Cs2NiTeS2 in #11 / r2SCAN+rVV10 / formation enthalpy -0.9 eV atom⁻¹